First-principles data

Ni$_{2}$SiO$_{5}$ (P$\bar{1}$, No. 2) | HSE06 | computed smallest direct band-gap energy E$_{g}$,dir 2.33 eV | calculated density 4.87 g/cm³